Computed values

Compound  Space group  Case  Theory  Calculated energy band gap [eV]
cubic beryllium peroxide  No. 205  +2% isotropic strain within the (001) plane  HSE06  6.41